Within PBEsol on HSE06 geometries, Rh incorporated on the Mg sublattice in Mg1 O1 (charge 0, spin 1/2, about D4h symmetry, nucleus: Mg with 6 O at 2.09 to 2.13 Å, 2.98 Å from the atom with the most spin, mean of 8 alike) is found to have a quadrupole coupling eQVzz/h of ²⁵Mg of 1.67 MHz and a net spin on the atom (in its Voronoi cell) of -0.001 electrons.

Within HSE06 hybrid DFT, B incorporated on the Si sublattice complexed with Mg incorporated on the Si sublattice in 4H-SiC (4H polytype, charge 0, spin 3/2, on the quasi-cubic site of Si and the quasi-cubic site of Si, about C1 symmetry, nucleus: Mg with 4 C at 2.12 to 2.16 Å, part of the defect, 2.12 Å from the atom with the most spin) (remark: the ground state is unsure; the sign means little, as η is near 1) is found to have a quadrupole coupling eQVzz/h of ²⁵Mg of 3.40 MHz and a field-gradient asymmetry η of 0.99.

Cl on O's site next to Mg on Zr's site in monoclinic ZrO2 (space group P21/c) (charge -2, spin 1/2, on the O site with 3 Zr at a mean 2.09 Å, about C1 symmetry, nucleus: Mg with 5 O at 1.97 to 2.25 Å and 1 Cl at 2.35 Å, part of the defect, 4.63 Å from the atom with the most spin) was studied in r²SCAN on HSE06 geometries, where its quadrupole coupling eQVzz/h of ²⁵Mg equals -5.70 MHz and its net spin on the atom (in its Voronoi cell) equals 0.000 electrons.

F incorporated on the O sublattice complexed with Mg incorporated on the Al sublattice in theta-Al2O3 (charge -1, spin 1/2, on the O site with 3 Al at a mean 1.83 Å and the Al site with 6 O at a mean 1.93 Å, about C1 symmetry, nucleus: Mg with 5 O at 1.97 to 2.16 Å and 1 F at 2.14 Å, part of the defect, 3.23 Å from the atom with the most spin) was studied in DD-PBE0 on HSE06 geometries (remark: this charge is never the stable one), where its quadrupole coupling eQVzz/h of ²⁵Mg equals 11.1 MHz and its net spin on the atom (in its Voronoi cell) equals 0.024 electrons.